First-principles data

DFT-PBEsol run on AlN(10-10), with one OH on each top Al and one H on each top N, band of the bend of OH bonded to Al and Hf (the lower in wavenumber of 2 such; one mode per cell) at the reacting site after the step O-H* + HfCl4 → O-HfCl3* + HCl, 0.9 nm² cell (remark: not checked against measurements; the product may have lower forms; less sure, as it couples to atoms that were held) finished: infrared intensity (per cell, field normal to the surface) = 16 km/mol
DFT-PBEsol run on p(2×2)-O on Ru(0001) at a quarter monolayer in hcp hollows, band of the rock of CH3 bonded to N (the highest in wavenumber of 3 such; one mode per cell) at the reacting site after the step SiMe3(NMe2) → SiMe3* + NMe2*, 1.0 nm² per periodic cell (remark: not checked against measurements; the product may have lower forms) finished: infrared intensity (per cell, field normal to the surface) = 0.7 km/mol
DFT-PBEsol run on α-cristobalite SiO2(101) with a single-silanol density of 4.9 nm⁻², band of the antisymmetric deformation of CH3 bonded to C (4 modes per cell) at the reacting site after the step O-SiMe3* + AlMe2(OiPr) → O-AlMe(OiPr)* + SiMe4 (earlier: SiMe3(NMe2) binds at O-H and loses NMe2 as HNMe2), 1.6 nm² per periodic cell (remark: not checked against measurements; the product may have lower forms) finished: infrared intensity (per cell, field normal to the surface) = 4.1 km/mol
r2SCAN+rVV10 run on Si(110) with a full monolayer of H in on-top sites, band of the bend of SiH bonded to three Si (4 modes per cell) at the reacting site after the step Si-H* + SiMe3(NMe2) → Si-SiMe3* + HNMe2, 1.3 nm² per periodic cell (remark: not checked against measurements; the product may have lower forms) finished: infrared intensity (per cell, field normal to the surface) = 1.3 km/mol